| Compound | Case | Theory | Remark | Result |
|---|---|---|---|---|
| a-SiO₂ with F at an areal density of 4.1 × 10¹⁴ cm⁻² | etch step (*O)2SiF2 + HF(g) → (*O)SiF3 + *OH (HF breaking the Si-O back bond; once the site has reacted with 1 HF), at the Si that starts bonded to F at 1.56, F at 1.57, O at 1.60 and O at 1.60 Å, whose 1.60 Å bond breaks, 1.45 nm² cell | r²SCAN+rVV10 | not checked against measurements; one patch of a glass that a learned potential made; one site of one small amorphous model; the surface is metastable, as it has a lower form | ΔE_ads prior to reaction (< 0 when bound) -0.45 eV; reaction energy ΔEr (product relative to isolated reactants) -0.47 eV; reaction energy ΔE at the best site identified (product minus isolated reactants) -0.73 eV |
| clean Ge(001) 2×1 | reaction H2S(g) → SH* + H* (dissociative adsorption) at the two atoms of one dimer (bare Ge and bare Ge), 2.56 nm² cell | HSE06-D3(BJ)//r²SCAN+rVV10 | not checked against measurements | adsorption energy of the reactant before it reacts (negative values mean binding) -0.83 eV; ΔE_rxn from the separated reactants to the product -1.73 eV |
| amorphous-phase Al₂O₃, θ(F) = 7.2 nm⁻² | ligand transfer F* + GaCl3 → Cl* + GaFCl2, which hands Cl to a top Al atom (originally bonded to 2 O and 2 F), 1.11 nm² cell | r²SCAN+rVV10 | not checked against measurements; one patch of a glass that a learned potential made; the surface is metastable, as it has a lower form | ΔE_ads before reaction (negative if bound) -1.55 eV; reaction energy from the separated reactants to the separated products 0.58 eV; reaction energy to the adsorbed products, referenced to the separated reactants, excluding desorption -0.50 eV; energy to desorb the gaseous product 1.09 eV |
| F-terminated Si(111) with one F per top-layer Si atom | etch step (*Si)2SiF2 + Br(g) → (*Si)SiBrF2 + *Si• (Br• breaking the Si-Si back bond; once the site has reacted with 1 F2), 1.15 nm² cell | HSE06-D3(BJ)//r²SCAN+rVV10 with a ωB97M-V cluster correction | not checked against measurements; an adsorbed atom starts beneath the surface; without the halogen atom's spin-orbit coupling | ΔE_ads before reaction (negative if bound) -0.12 eV |